amorphous oxide with a metal composition of In:Ga:Zn = 4:1:1, Zn atom (bonded to 4 O; 3.78 Å from the defect) at an O vacancy holding two H (charge +2; as one H on metal and a hydroxyl; the missing O was bonded to 3 In; nearest metals In at 2.1 Å, In at 2.1 Å, In at 2.2 Å, In at 3.0 Å and In at 3.5 Å)
functional: LAK on r2SCAN geometries
remark: such values missed their lab check; a learned potential made the glass; the structure isn't a minimum in HSE06
quadrupole coupling C_Q of ⁶⁷Zn: 22.5 MHz

reaction SiH2I2* → SiHI2* + H* on Si-terminated CoSi2(111) precovered with 2.7 Me-amd per nm², 1.49 nm² cell, Me-amd: N,N'-dimethylacetamidinate
functional: RPBE//rev-vdW-DF2
remark: not checked against measurements; the layer rearranges into a lower form than its reference; the layer rearranges into a higher form than its reference, and a lower one may exist; the layer has a lower arrangement that the search missed
reaction energy (each species adsorbed separately): 0.04 eV

H₃PO₄-mediated scission of the Si–O bond of Si(CH₂OH)(OH)₂-OSiH₃, a cluster model of a low-κ film or a silane monolayer, in water, 1 M etchant, 3 more waters treated explicitly, associative channel
functional: r2SCAN-D4/SMD//B3LYP-D4
remark: this method missed its lab check
Gibbs energy of the reactant complex relative to the separated reactants (25 °C): -1.8 kJ/mol
Gibbs energy of the first intermediate relative to the separated reactants (adduct, 25 °C): 36.6 kJ/mol
Gibbs energy of the second transition state relative to the separated reactants (H transfer, 25 °C): 50.8 kJ/mol
Gibbs energy of the second intermediate relative to the separated reactants (adduct, 25 °C): 51.8 kJ/mol
Gibbs energy of the third transition state relative to the separated reactants (Si-O breaks, 25 °C): 55.6 kJ/mol
Gibbs energy of the product complex relative to the separated reactants (25 °C): 17.7 kJ/mol

Zr in place of one Si atom 0.3 Å below the Ni/Si-terminated NiSi(111) surface, axes b < a < c
functional: RPBE on rescaled rev-vdW-DF2 geometries
remark: the same calculation in rev-vdW-DF2 missed its lab check on pure metals
substitution energy (Zr taken from solid Zr, Si returned to solid Si): -0.46 eV
segregation energy (from the like site 4.9 Å deep, negative if this site is favored): -1.04 eV

GeTe (space group R3m, No. 160), polar rhombohedral structure, in hydrostatic tension
functional: DFT (r2SCAN)
shortest Ge-Te distance (among the unstrained crystal's neighbours, at the highest stress): 2.82 Å
longest Ge-Te distance (among the unstrained crystal's neighbours, at the highest stress): 3.65 Å

Mg solute at the fcc Rh Σ5 (001) twist boundary, substituted for Rh, areal solute concentration 1.38 atoms/nm²
functional: PBEsol + Landauer transport
remark: the same calculation in r2SCAN missed its lab check on pure metals' clean boundaries; may not be converged
specific resistance added to the clean boundary's: 0.055 fΩ m²
specific resistance: 0.476 fΩ m²
mean electron reflection probability: 53.0 %
Landauer conductance per area: 1.113 ×10¹⁵ S/m²

non-crystalline Ga-Zn oxide of metal composition Ga:Zn = 2:1, O atom (neighbours Ga at 1.84 Å (which has 4 O), Zn at 1.92 Å (5 O), Zn at 2.02 Å (4 O), Zn at 2.18 Å (4 O)), defect-free, melt-quenched sample 6
functional: LAK ΔSCF on r2SCAN geometries
remark: not checked against measurements; a learned potential made the glass
core-level O 1s binding-energy shift (relative to its element's mean in the defect-free film): -0.33 eV

rutile SnO₂, Cr(Sn) center, charge +2, spin 1, about C2v symmetry, nucleus: Sn with 6 O at 2.02 to 2.21 Å, 4.08 Å from the atom with the most spin, mean of 2 alike
functional: PBEsol on HSE06 geometries
remark: the isotropic part lacks core polarization
isotropic ¹¹⁹Sn hyperfine coupling a: 75.9 MHz
axial ¹¹⁹Sn hyperfine coupling b (A∥ = a + 2b): 2.09 MHz

Si-C cleavage by HF₂⁻(aq) in SiF₃-CH₂CH₂SiH₃ (cluster model for SiC or SiCO), 1 M etchant, 3 more waters treated explicitly, associative channel
functional: PBE0-D3(BJ)/SMD//B3LYP-D4
remark: this method missed its lab check; B3LYP-D4 and ωB97M-V disagree, so the saddle may be misplaced
Gibbs energy barrier at 25 °C (largest rise from the reactants or any minimum reached first): 115.5 kJ/mol
log10 of the Eyring rate per bond in s⁻¹ (25 °C, 1 mol/L of etchant): -7.4

heavily doped ZnSe (F-43m) with 1.56% substitution of Zn by Ga ([Ga] = 3.4×10²⁰ cm⁻³), periodic dopants in charge state q = 0, undoped lattice parameters from r2SCAN
functional: DFT (r2SCAN)
remark: not checked against measurements
mean linear lattice strain if the cell were freed: 0.140 %
linear lattice strain per dopant density: 4.07 Å³
computed change in the band gap from the dopants' lattice strain alone: -0.018 eV

bare TiN(100) surface, ordered monolayer of the phosphonic acid C7H9O3P (R-PO(OH)2 → RPO3H* + ½ H2, R = benzyl), molecular coverage 3.74 nm⁻², 1 per periodic cell
functional: BEEF-vdW on rev-vdW-DF2 geometries
remark: not checked against measurements
reaction energy per molecule (from the uncoated surface and the gas, negative if favourable): -2.93 eV
work function of the uncoated surface: 3.15 eV

the reaction SiClI3* → SiClI2* + I* on Mo/Si-terminated tetragonal MoSi2(110)
functional: harmonic transition-state theory on RPBE//rev-vdW-DF2
remark: the barrier may be too low, as DFT didn't follow the whole path
log10 of the forward rate constant in s⁻¹ (200 °C): 9.4
log10 of the forward rate constant in s⁻¹ (300 °C): 9.9
log10 of the forward rate constant in s⁻¹ (400 °C): 10.3
log10 of the backward rate constant in s⁻¹ (300 °C, per site at unit coverages): 2.2
log10 of the reaction probability per collision from the gas (300 °C): 0.0

sapphire (Al₂O₃), Taᵢ center, net charge +2, spin state S = 1/2, defect symmetry ~Ci
functional: r2SCAN on HSE06 geometries
remark: this charge is never the stable one
net spin on all the Al atoms: 0.04 electrons
net spin on all the O atoms: 0.28 electrons
net spin on all the Ta atoms: 0.68 electrons

aqueous-phase reaction between HF and Al(OH)₂(PH₂)(H₂O) forming PH₃ and AlF(OH)₂(H₂O), pure water as a continuum only, non-dissociated solutes at 1 mol/L
functional: PBE0-D3(BJ)/SMD//B3LYP-D4
remark: checked against only a few measurements; the continuum hydrates HF too weakly
Gibbs energy of reaction at 25 °C: -136.2 kJ/mol

the gas-phase dissociation PMe2(NEtMe)⁺ → PMe(NEtMe)⁺ + CH3
functional: ωB97M-V//ωB97X-D3(BJ)
remark: not checked against measurements
dissociation energy at 0 K: 1.92 eV

fluorine substituting for oxygen in amorphous indium gallium oxide with In:Ga = 3:1
functional: HISS
remark: a learned potential made the glass; not checked against measurements
standard deviation over sites of the reaction energy of filling the O vacancy (from ½F2, charge +2 when empty and +1 when filled, Fermi level at the conduction band minimum): 0.54 eV

dissociation of adsorbed SiH₃CH₃ into adsorbed SiH₂CH₃ and H on the Si-terminated C54-TiSi₂(111) surface precovered with 1.7 C₆H₆/nm², simulation cell of 1.82 nm² in the surface plane
functional: r2SCAN+rVV10//rev-vdW-DF2
remark: not checked against measurements; an adsorbed state may be short-lived
reaction energy (each species adsorbed separately): -0.36 eV

(0001)-oriented β-Si₃N₄ with 6.0 NH₂ and 6.0 NH surface species per nm², band of the wag of NH2 bonded to Hf and Si (mixed with the twist of NH2 bonded to Hf and Si; antisymmetric Si-N stretch of N bonded to Hf and two Si; the 2nd highest in wavenumber of 4 such; one mode per cell) at the reacting site after the step N-H* + HfI4 → N-HfI3* + HI, lateral cell size 1.5 nm²
functional: DFT (PBEsol)
remark: such values missed their lab check in r2SCAN+rVV10; the product may have lower forms
harmonic wavenumber: 1000 cm-1

beta-Ga₂O₃ (space group C2/m, No. 12), (Mg(Ga)–S(O)) defect complex, charge 0, spin 1/2, on the O site with 3 Ga at a mean 1.91 Å and the Ga site with 6 O at a mean 2.00 Å, about C1 symmetry, nucleus: Ga with 6 O at 1.92 to 2.07 Å, 3.19 Å from the atom with the most spin
functional: PBEsol on HSE06 geometries
remark: this charge is never the stable one
quadrupole coupling eQVzz/h of ⁶⁹Ga: 9.48 MHz
net spin on the atom (in its Voronoi cell): -0.002 electrons

cleavage of chlorine from surface-bound Al(CH₃)Cl, with Al(CH₃) and Cl both staying adsorbed, on NiAl(100) terminated by aluminum
functional: harmonic transition-state theory on RPBE//rev-vdW-DF2
log10 of the forward rate constant in s⁻¹ (200 °C): 12.2
log10 of the forward rate constant in s⁻¹ (300 °C): 12.3
log10 of the forward rate constant in s⁻¹ (400 °C): 12.4
log10 of the backward rate constant in s⁻¹ (300 °C, per site at unit coverages): 6.3

amorphous oxide with a metal composition of In:Ga:Zn = 1:3:6, O atom (neighbours Zn at 1.91 Å (which has 4 O), In at 2.09 Å (5 O), In at 2.10 Å (5 O); 1.72 Å from the defect) at an O vacancy (charge +2; the missing O was bonded to 3 In and 1 Zn; nearest metals Zn at 2.4 Å, In at 2.4 Å, In at 2.5 Å, In at 2.7 Å and In at 2.9 Å)
functional: LAK ΔSCF on r2SCAN geometries
remark: not checked against measurements; a learned potential made the glass; includes a lasting rearrangement of the glass; without the cell's charged background, about 0.2 eV higher per unit of positive charge
core-level O 1s binding-energy shift (relative to its element's mean in the defect-free film): -0.46 eV

metathesis reaction WH₂Cl₃ + SiH₄ → WH₃Cl₂ + SiH₃Cl in the gas phase
functional: r2SCAN-D4//ωB97X-D3(BJ)
remark: not checked against measurements; a structure keeps a stray imaginary mode; strong spin-orbit coupling is left out
reaction enthalpy at 298 K: 24.6 kJ/mol

gaseous Si(SH)2, name: bis(sulfanyl)silicon
functional: G0W0@ωB97X-D3(BJ)//ωB97X-D3(BJ)
binding energy of occupied level 1 (counted from the highest, with levels of like energy grouped): 9.2 eV
binding energy of occupied level 2 (counted from the highest, with levels of like energy grouped): 9.9 eV
binding energy of occupied level 3 (counted from the highest, with levels of like energy grouped): 11.2 eV
binding energy of occupied level 4 (counted from the highest, with levels of like energy grouped): 12.0 eV
binding energy of occupied level 5 (counted from the highest, with levels of like energy grouped): 13.7 eV
binding energy of occupied level 6 (counted from the highest, with levels of like energy grouped): 14.1 eV

gaseous H3PO3, name: phosphonic acid
functional: G0W0@ωB97X-D3(BJ)//ωB97X-D3(BJ)
binding energy of occupied level 1 (counted from the highest, with levels of like energy grouped): 11.8 eV
binding energy of occupied level 2 (counted from the highest, with levels of like energy grouped): 13.3 eV
binding energy of occupied level 3 (counted from the highest, with levels of like energy grouped): 14.0 eV
binding energy of occupied level 4 (counted from the highest, with levels of like energy grouped): 15.7 eV
binding energy of occupied level 5 (counted from the highest, with levels of like energy grouped): 16.7 eV
binding energy of occupied level 6 (counted from the highest, with levels of like energy grouped): 17.4 eV